initially bare Si(100), with buckled dimers (p(2×2)), after adding 13.5 F per nm², one impact of a neutral 25 eV Ar atom, incident along the normal, on a line that passes 0.72 Å from F 1.0 Å above the top and 1.81 Å from Si 0.2 Å below the top, slab at 0 K, depths below the host's highest atom, negative above it by r2SCAN molecular dynamics (remark: one trajectory, not a mean) -> projectile depth position (t = 41 fs) -1.20 Å, projectile depth position (t = 55.1 fs) -0.95 Å, projectile depth position (t = 105 fs) -1.04 Å, projectile depth position (t = 158.2 fs) -1.51 Å, projectile depth position (t = 185.2 fs) -1.92 Å, projectile depth position (t = 238.8 fs) -2.87 Å
clean Pt(111) surface, one impact of a neutral 6.8 eV Xe atom, incident at 30° from the normal, on a line that passes 0.68 Å from Pt at the top and 1.95 Å from Pt at the top, slab at 0 K, depths below the host's highest atom, negative above it by r2SCAN molecular dynamics (remark: one trajectory, not a mean) -> projectile depth position (t = 132.2 fs) -2.01 Å, projectile depth position (t = 168.2 fs) -2.45 Å, projectile depth position (t = 204.2 fs) -2.94 Å, projectile depth position (t = 240.2 fs) -3.44 Å, projectile depth position (t = 276.2 fs) -3.92 Å, projectile depth position (t = 312.2 fs) -4.40 Å
clean W(100) surface, one impact of a neutral 15 eV He atom, incident along the normal, on a line that passes 0.70 Å from W at the top and 1.64 Å from W 1.5 Å below the top, slab at 0 K, depths below the host's highest atom, negative above it by r2SCAN molecular dynamics (remark: one trajectory, not a mean) -> projectile depth position (t = 13.9 fs) -0.79 Å, projectile depth position (t = 16.6 fs) -0.86 Å, projectile depth position (t = 24.4 fs) -1.32 Å, projectile depth position (t = 32 fs) -2.03 Å, projectile depth position (t = 39.5 fs) -2.82 Å, projectile depth position (t = 46.9 fs) -3.64 Å
bare monoclinic HfO2(-111), one impact of a neutral 15 eV Ar atom, incident along the normal, aimed at a point 0.1 Å from the middle of the widest gap between the top atoms, on a line that passes 0.30 Å from O 2.0 Å below the top and 1.78 Å from Hf 1.5 Å below the top, slab at 0 K, depths below the host's highest atom, negative above it by r2SCAN molecular dynamics (remark: one trajectory, not a mean) -> projectile depth position (t = 50.9 fs) 0.61 Å, projectile depth position (t = 69.4 fs) 0.13 Å, projectile depth position (t = 82 fs) -0.52 Å, projectile depth position (t = 93.4 fs) -1.17 Å, projectile depth position (t = 104.3 fs) -1.82 Å, projectile depth position (t = 115.1 fs) -2.47 Å